Calculated properties

PtGe2O4 (space group P21/c) was studied in evGW@r2SCAN, where its calculated smallest direct gap equals 2.301 eV and its median energy of the optical transitions equals 7.602 eV.

Within HSE06, monoclinic Cu3PtZn (space group C2/c, #15) is found to have a volume of 13 Å³/atom.

Ga2AlB2N5 (space group Imm2) (+3.6% shear strain between [010] and [001]) was studied in HSE06, where its calculated band gap equals 4.2 eV.

tetragonal SbSiTe2Ti2 (space group P-4m2, #115) was studied in rVV10, where its formation energy equals -0.4 eV/atom.

MgHg5Te6 (space group P3m1) was studied in r²SCAN, where its volume equals 35 Å³/atom.

trigonal NbSe4Te2V2 (space group P3m1, #156) (constrained to the NbMo2Se4Te2 lattice) was studied in r2SCAN+D3(BJ), where its net magnetic moment equals 0.1 μB/atom.

orthorhombic MgSTe3Zn3 (space group Amm2, #38) was studied in BLYP, where its hole mass (harmonic mean over directions) equals 0.256 m_e.

monoclinic HgLi2SSe3Si (space group Cm, #8) was studied in PBEsol (remark: doubtful), where its hole mass (harmonic mean over directions) equals 1.053 m_e.